Simulation summary

Q: What does PET-OMat-S (machine-learned potential) give for Nb2MoIrO8 in Imm2, No. 44?
A: The volume is 12.1 Å³ per atom.

Q: What does r²SCAN give for Cr3N2 in R-3c, No. 167?
A: The energy of formation is -0.31 eV per atom.

Q: What does r2SCAN+rVV10 give for Ba2NiO3F in P4/nmm, No. 129?
A: The volume is 15.0 Å³ per atom.

Q: What does HSE12s+SOC give for SrPt2AlGe in P4/nmm, No. 129?
A: The density of states within about 0.2 eV of the Fermi level is 0.488 states/eV per atom.

Q: What does rVV10 give for C4H9Cl2F3O3PSSb in P21/c, No. 14?
A: The energy of formation is -0.77 eV per atom.

Task: estimate the HSE06 result for Cu2TiN2 in P-3m1, No. 164.
Answer: density of states within about 0.2 eV of the Fermi level 0.101 states/eV per atom

Task: estimate the rSCAN result for Sr4Hf3O10 in I4/mmm, No. 139.
Answer: hole mass (harmonic mean over directions) 1.368 m_e

Task: estimate the rVV10 result for CdNi5 in Cmmm.
Answer: lowest optical phonon at the zone centre (negative if imaginary) 117.9 cm⁻¹

Task: estimate the GGA-PBEsol result for GeSi2 in P-3m1, No. 164 (biaxially strained by +1.2% in the (0001) plane) (remark: doubtful: the gap is so narrow that the bands may be crossed or inverted).
Answer: calculated band gap 0.07 eV

Q: What does PET-OMat-S (machine-learned potential) give for Sr2NI (strontium nitride iodide) in R-3m, No. 166?
A: The energy of formation is -1.17 eV per atom.

Q: What does LAK give for ordered Ga0.75Al0.25Sb in Cm, No. 8?
A: The energy of formation is -0.27 eV per atom.

Task: estimate the GGA-PBEsol result for Sc6BC in P2/m, No. 10 (biaxially strained by +0.8% in the (001) plane).
Answer: density of states within about 0.2 eV of the Fermi level 1.196 states/eV per atom, energy relative to the unstrained cell 1.054 meV/atom and mean in-plane stress, positive in tension 1.257 GPa

Task: estimate the optPBE-vdW result for TiAu4 in I4/m (-1% biaxial strain in the (001) plane).
Answer: energy relative to the unstrained cell 0.984 meV/atom and mean in-plane stress, positive in tension -0.897 GPa

Q: What does rVV10 give for C6H6N2OSe2 in P21 (remark: doubtful)?
A: The mean electron mass is 4.53 electron masses.

Task: estimate the PET-OMAD-S (machine-learned potential) result for ordered In0.5Al0.25Ga0.25S in P1, No. 1.
Answer: shear modulus (Hill average) 13.52 GPa, Young's modulus (Hill average) 34.12 GPa, highest zone-centre vibration of the computed cell 473.6 cm⁻¹, energy relative to the C2 order with 100% unlike pairs -0.502 meV/atom, Poisson's ratio (Hill average) 0.262 and longitudinal speed of sound in a polycrystal 3.208 km/s

Task: estimate the GGA-PBEsol result for TlKS in Pnma.
Answer: bulk modulus 15 GPa

Task: estimate the r²SCAN result for MnNF in Pmn21, No. 31 (under 8 GPa).
Answer: largest spin moment on one atom 2.474 μB

Experimentally, unstrained TiO2 (anatase, I41/amd) has an electron mass of 1 m_e (single crystal).
Q: What does r²SCAN give for titania(B) (+6.75% shear deformation between [001] and [010])?
A: The mean electron mass is 2.17 electron masses.

Q: What does OFR2 give for HgSnAs in C2, No. 5?
A: The volume is 26.4 Å³ per atom.

Q: What does HISS+SOC give for InSiGe2C3N in Pm, No. 6?
A: The volume is 12.0 Å³ per atom.

Task: estimate the HSE06+D3 result for ZrPt2S6 in C2/m, No. 12.
Answer: lattice constant a 13.39 Å, lattice constant b 3.566 Å, lattice constant c 7.967 Å, density 6.118 g/cm³, mean distance to the nearest neighbour 2.398 Å and β of the conventional cell 106.0 °

Q: What does GGA-PBEsol give for ordered In0.75Al0.25P0.5As0.5 in P3m1, No. 156?
A: The elastic constant C33 is 129.8 GPa, the elastic constant C44 is 25.24 GPa, the Poisson's ratio (Hill average) is 0.294, the Vickers hardness (empirical estimate) is 4.653 GPa, the longitudinal speed of sound in a polycrystal is 4.707 km/s and the transverse speed of sound in a polycrystal is 2.542 km/s.

Task: estimate the GGA-PBEsol result for Mg3Zn3Se4Te2 in P3m1, No. 156.
Answer: mean electron mass 0.12 electron masses

Q: What does MS1 give for Ga2AlB2As5 in Cm, No. 8 (Cm configuration, 50% heteroatomic pairs) (remark: doubtful: it includes the strain energy of another functional's geometry)?
A: The energy relative to the Cm order with 42% unlike pairs is -0.087 meV/atom.